| Compound | Space group | Case | Theory | Remark | Result |
|---|---|---|---|---|---|
| Hf in place of one Mo atom 4.6 Å below the Mo(100) surface | - | - | rev-vdW-DF2 | this method missed its lab check on pure metals | formation energy of substitutional Hf on the Mo site (referenced to the elemental solids) -0.09 eV |
| CH$_3$CH$_2$CHC adsorbed on RuAl(110) exposing both Al and Ru atoms | - | - | r2SCAN+rVV10//rev-vdW-DF2 | the same calculation in rev-vdW-DF2 missed its lab check; the slab's lower magnetic state isn't used | ΔE$_f$ [CH$_4$(g)/H$_2$(g) reference] 3.01 eV |
| bare InP(110) surface | - | N atom (in C6H18N3Sn; bonded to 2 C and Sn, and to In of the surface; one of 2 alike) of reacted Sn(NMe2)4 (split into C6H18N3Sn (on In) and C2H6N (on P)), θ = 0.68 nm⁻² | HSE06 ΔSCF on r2SCAN+rVV10 geometries | its lab check passed, but had no case like this; other products may be lower | binding energy E$_b$ of the nitrogen 1s level with respect to the vacuum level of the surface without adsorbates (calibrated to one measured line) 402.97 eV |
| gaseous NiOI | - | name: iodooxonickel | binary-encounter-Bethe (BEB) theory on G0W0 levels//ωB97X-D3(BJ) | not checked against measurements | peak electron-impact TICS 9.96 Å²; electron energy at the peak of the ionisation cross section 72 eV |
| monoclinic HfO2 | P21/c | Sc on Hf's site next to W on Hf's site, charge +1, atom: W with 7 O at 1.86 to 2.21 Å, part of the defect | HSE06 ΔSCF on r2SCAN geometries | such values missed their lab check, which had only other elements | W 4f binding energy minus that of tungsten substituting for hafnium in charge state +2 -0.28 eV |
| aqueous conversion of [Sn(C2O4)(OH)3(H2O)]⁻ (distorted octahedral, singlet, ligand bound by 2 carboxyl O) to [Sn(C2O4)(OH)3]⁻ (trigonal bipyramidal, singlet, ligand bound by 2 carboxyl O) | - | balanced by liquid water; ligand, in any protonation state: oxalate | r2SCAN-D4/SMD//B3LYP-D4 with no outer waters | not checked against measurements | standard Gibbs free energy change at 25 °C 15.8 kJ/mol |
| zero-bias MIM junction of FE Hf$_{0.5}$Zr$_{0.5}$O$_2$(001) (Pca2_1) with Mo(110) on both sides | - | 8 cation layers thick, ordered alloy under +2% biaxial strain, bcc Mo strained to match the film, abrupt interfaces, single domain, polarization relative to cubic fluorite | PBEsol on r2SCAN+rVV10 geometries | not checked against measurements | E$_z$ in the film (+z along the out-of-plane polarization) 0.9 MV/cm |
| one Mn adatom on the Ag(111) surface biaxially compressed by 1.5% | - | - | DFT (PBEsol) | the same calculation in r2SCAN+rVV10 missed its lab check on metal adatoms | ΔE$_{ads}$ from the free atom (negative = exothermic) -2.250 eV |
| Si(110):H (1 H per top Si) | - | etch step (*Si)Si(OH)3 + H2O(g) + NH3(g) → *SiH + NH3(g) + Si(OH)4(g) (H2O breaking the last Si-Si back bond, with NH3 as the proton's relay; once the site has reacted with 2 H2O), A$_{cell}$ = 1.25 nm² | rev-vdW-DF2//r2SCAN+rVV10 | not checked against measurements; may include the relief of strain in an etched pit | overall reaction energy (isolated reactants to isolated products) -2.32 eV; energy of the adsorbed products relative to the separated reactants -3.11 eV; product desorption energy (total for both gas molecules) 0.79 eV |
| amorphous GaZnO_x (Ga/Zn = 2/1) | - | O atom (bonded to 2 Ga and 1 Zn; 3.23 Å from the defect) at an O vacancy (charge 0; the missing O was bonded to 2 Ga and 1 Zn; nearest metals Zn at 1.5 Å, Ga at 1.6 Å, Ga at 1.8 Å, Ga at 3.1 Å and Ga at 3.3 Å) | r2SCAN meta-GGA | not checked against measurements; a learned potential made the glass; with the core hole its sign may differ | initial-state contribution to the O 1s binding energy shift from the average over O atoms in the defect-free film -0.07 eV; ΔE$_B$(O 1s, initial state) with respect to the same site in the defect-free cell 0.06 eV |
| amorphous InGaO_x (In/Ga = 2/1) | - | O atom (bonded to 3 In; 3.88 Å from the defect) at interstitial H (charge +1; as a hydroxyl; nearest metals In at 2.5 Å, In at 2.5 Å, In at 2.6 Å, In at 2.9 Å and Ga at 3.0 Å) | r2SCAN meta-GGA | such values missed their lab check; a learned potential made the glass | C_Q(¹⁷O) 4.41 MHz; EFG asymmetry parameter η 0.58 |
| reaction 2 WOCl4(g) + 3 H2(g) → W(s) + WO2Cl2(g) + 6 HCl(g) | - | - | rev-vdW-DF2 | this method missed its lab check, putting depositions too far uphill | electronic energy change of the reaction, ΔE 1.88 eV; ΔG at 200 °C with each gas at 1 bar 0.36 eV; ΔG at 300 °C with each gas at 1 bar 0.05 eV; ΔG at 400 °C with each gas at 1 bar -0.26 eV |
| HfZrO$_4$ | Pc | La$_\text{Hf}$-Y$_\text{Hf}$, 0 charge state, polar o-phase, Hf and Zr ordered on alternate (001) planes | r2SCAN meta-GGA | such values missed their lab check | initial-state O 1s core-level shift (CLS, binding-energy scale) from pristine bulk for one atom in the shell 2.9 Å from the defect center, higher in value of the shell's 2 site classes -0.16 eV; ΔE$_B$(O 1s) w.r.t. perfect bulk (initial-state approx., 1 atom, 3.0 Å from defect center) -0.28 eV; ΔE$_B$(O 1s) w.r.t. perfect bulk (initial-state approx., 1 atom, 3.4 Å from defect center) 0.24 eV; ΔE$_B$(O 1s) w.r.t. perfect bulk (initial-state approx., 1 atom, 3.5 Å from defect center) -0.17 eV; ΔE$_B$(O 1s) w.r.t. perfect bulk (initial-state approx., 1 atom, 3.8 Å from defect center) -0.12 eV; ΔE$_B$(O 1s) w.r.t. perfect bulk (initial-state approx., 1 atom, 3.9 Å from defect center) -0.09 eV |
| Ge(111) surface with all other surface sites capped by H | - | reaction F* + H* → HF(g) (recombinative desorption) at two neighbouring top atoms (Ge-F and Sn-H), in-plane supercell area 1.25 nm² | transition-state theory on HSE06-D3(BJ)//r2SCAN+rVV10 | r2SCAN+rVV10 missed its lab check on barriers | log10(k/s⁻¹) at 300 °C -1.3; log10(k/s⁻¹) at 400 °C 0.8; log10(k/s⁻¹) at 500 °C 2.4 |
| clean Ge(001)-(2×1) | - | reaction PH2C(CH3)3(g) → PHC(CH3)3* + H* (dissociative adsorption) at the two atoms of one dimer (bare Ge and bare Ge), in-plane supercell area 2.56 nm² | rev-vdW-DF2//r2SCAN+rVV10 | not checked against measurements | ΔE$_{ads}$ before reaction (negative if bound) -1.24 eV; energy of reaction, from isolated reactants to product -1.34 eV |
| clean (11$\bar{2}$0)-oriented AlN surface | - | reaction GeH4(g) → GeH3* + H* (dissociative adsorption; GeH3 goes to the N atom and H to the Al atom) at two bonded surface atoms (bare Al and bare N), A$_{cell}$ = 1.07 nm² | RPBE//r2SCAN+rVV10 | not checked against measurements | pre-reaction adsorption energy (negative = energetically favorable) 0.03 eV; reaction energy ΔE$_r$ with respect to the isolated reactants -0.33 eV; ΔE$_{rxn}$ relative to the separated reactants, best site found -0.89 eV |
| O at a subsurface interstitial site of Si-terminated TaSi$_2$(10$\bar{1}$2) | - | O adlayer at 9.8 at./nm² (10 at./cell), most weakly held atom buried at its energetically preferred site no more than 2.15 Å down, rest of the layer still on the surface | RPBE on rescaled rev-vdW-DF2 geometries | the same calculation in rev-vdW-DF2 missed its lab check on pure metals; reference state: metastable, as a structure with one of the layer's atoms under the surface lies lower | ΔE relative to on-surface O -0.14 eV |
| cubic HfC | Fm$\bar{3}$m | Al$_\text{i}$ defect | RPBE on r2SCAN geometries | not checked against measurements | dissolution energy of Al, referenced to bulk Al 6.18 eV |
| vacant Al site close to the coherent, pseudomorphic Al$_{0.5}$Ga$_{0.5}$N/GaN(0001) interface | - | 4.1 Å into Al$_{0.5}$Ga$_{0.5}$N off interface 1, where GaN presents its Ga face (0001) to Al$_{0.5}$Ga$_{0.5}$N, 4×N coordination | HSE06 hybrid DFT | one site in one model; a metastable level; a broken-symmetry spin state; this method missed its lab check | Franck–Condon (vertical) charge transition level, +1 → 0, above the GaN valence band edge 1.08 eV; lattice relaxation energy following the vertical +1 → 0 transition 0.37 eV; Franck–Condon (vertical) charge transition level, 0 → +1, above the GaN valence band edge 0.35 eV; lattice relaxation energy following the vertical 0 → +1 transition 0.36 eV; mass-weighted atomic displacement on charge capture or emission, ΔQ (+1/0) 1.4 amu^½ Å |
| Ni at the coincidence interface of Mo(110) with two sheets of graphene | - | one solute atom per 1.12 nm², matched at 16:22 surface cells, rotated by 6.2°, graphene strained by -0.1% and -2.6% | r2SCAN+rVV10 | not checked against measurements; an idealized interface, with no sites tried inside the graphene | lowest segregation energy, referenced to a substitutional site in bulk Mo (negative values favour segregation) -1.01 eV |
| reaction SiH3Cl* → SiH2Cl* + H* on Si-terminated PtSi(011) (axes b < a < c) precovered with 3.8 CH2CHCH2 per nm² | - | slab cell with a surface area of 1.58 nm² | RPBE//rev-vdW-DF2 | not checked against measurements | ΔE$_r$ (each adsorbed species calculated separately) -0.36 eV |
| initially clean SrO-ended tetragonal SrTiO$_3$(001) slab in which 5.0 O nm⁻² have each been replaced by 2 F | - | 1.21 nm² slab cell | r2SCAN+rVV10 | a rebuilt layer, which a real surface needn't reach | mean Bader charge (added F bonded to 3 Sr and 1 Ti, with at least one of those over 0.6 Å above it) -0.83 e; mean F-Ti bond length (added F bonded to 3 Sr and 1 Ti, with at least one of those over 0.6 Å above it) 2.099 Å; mean F-Sr bond length (added F bonded to 3 Sr and 1 Ti, with at least one of those over 0.6 Å above it) 2.496 Å |
| germanium at the coincidence-lattice interface between the (110) face of Mo and the (001) face of TiN | - | minimum-energy interstitial site, 1 solute atom/0.84 nm², supercell matching 12:10 surface cells, rotation θ = 26.2°, ε(TiN) = -1.9%, -4.1% | r2SCAN meta-GGA | not checked against measurements; an idealized interface, with no sites tried inside the TiN | impurity segregation energy with respect to the substitutional position in bulk Mo (negative = attractive) -1.12 eV |
| m-ZrO$_2$ | - | N$_\text{O}$-Y$_\text{Zr}$, charge state +4, 3-fold coordinated O site, C1 symmetry | PBEsol at r2SCAN's lattice | the structure may be metastable in r2SCAN | interatomic distance d_N–O from the defect N, averaged over 2 adjacent O atoms 1.270 Å |
| Sr in place of Hf at the head-to-tail 90° domain wall on (011) in polar orthorhombic (Pca21) HfO2 | - | a twin that exchanges b and c, by the operation (a,c,b), charge -2, defect at (0, 0, 0) of the non-polar parent's cell, one defect per 74 Å² of wall | HSE06 on r2SCAN+rVV10 geometries | not checked against measurements; the periodic cell distorts the wall's potential step; uncorrected for its images' field, which can attract the wall | absolute energy difference between the two domains 0.001 eV |
| beta-Ga$_2$O$_3$ | - | Nb$_\text{Ga}$ defect, charge +1, spin 1/2, on the Ga site with 6 O at a mean 2.00 Å, about Cs symmetry, nucleus: Ga with 4 O at 1.82 to 1.85 Å, 3.35 Å from the atom with the most spin, mean of 2 alike | r2SCAN on HSE06 geometries | the isotropic part lacks core polarization; in a test radical the isotropic part was over 25% off the all-electron value | Fermi contact term for ⁶⁹Ga 77.7 MHz; Ga-69 dipolar hyperfine constant A$_{dip}$ (A∥ = A$_{iso}$ + 2A_dip) 2.42 MHz |
| I-doped cubic ZnS (F-43m) with 3.12% of the S sites substituted (8.0×10²⁰ cm⁻³) | - | periodic neutral impurities, r2SCAN lattice of the undoped host, spin-orbit coupling neglected | LAK on r2SCAN geometries | not checked against measurements; the sampled k-points may miss some valleys | height of the Fermi level above the conduction band bottom 0.890 eV |
| Hf$_{0.5}$Zr$_{0.5}$O$_2$ with the monoclinic P21/c structure and dual cation substitution by Al (12.5%) and Mo (6.25%) | - | unstressed, disorder represented by a single Hf$_{13}$Zr$_{13}$Al$_4$Mo$_2$O$_{64}$ quasirandom cell | DFT-LDA | not checked against measurements | energy difference from the polar Pca2_1 phase, E − E(Pca2_1) -56.9 meV per formula unit |
| P6_3mc InN with a substitutional Si_In concentration of 8.9×10²⁰ cm⁻³ (2.78% of In sites) | - | periodic neutral impurities, r2SCAN lattice of the undoped host, spin-orbit coupling neglected | TASK on r2SCAN geometries | not checked against measurements | cell volume times rms matrix element of the dopant potential between conduction states separated by 0.55 Å⁻¹ and lying 1.44 eV from the band edge 20 eV Å³ |
| H$_2$O* + F* → HF* + OH* on Ir(211) predosed to 12.8 F per nm² | - | slab cell with a surface area of 1.09 nm² | harmonic transition-state theory on optB88-vdW//rev-vdW-DF2 | the same calculation in rev-vdW-DF2 missed its lab check on clean surfaces' barriers; the layer rearranges into a higher form than its reference, and a lower one may exist | log10(k$_f$/s⁻¹) at 200 °C, per site at unit coverages 7.0; log10(k$_f$/s⁻¹) at 300 °C, per site at unit coverages 8.1; log10(k$_f$/s⁻¹) at 400 °C, per site at unit coverages 8.8 |
| GaP | - | Mg$_\text{Ga}$-Zn$_\text{Ga}$, charge -1, spin 1/2, about Cs symmetry, nucleus: P with 4 Ga at 2.36 to 2.37 Å, 7.54 Å from the atom with the most spin | DD-PBE0 on HSE06 geometries | probably depends on the cell's size | atomic spin population (Voronoi partitioning) 0.030 electrons |
| transition state of the gas-phase ligand exchange Ni(CH2CHCH2)Cp + SiCl4 → NiCpCl + SiCl3CH2CHCH2 | - | singlet PES | ωB97X-D3(BJ) | - | length of the breaking Ni–C bond 2.11 Å; Ni–C Mayer BO (bond being broken) 0.46; length of the breaking Si–Cl bond 3.07 Å; Si–Cl Mayer BO (bond being broken) 0.08; forming Ni–Cl bond length 2.16 Å; Ni–Cl Mayer bond order (forming bond) 0.89 |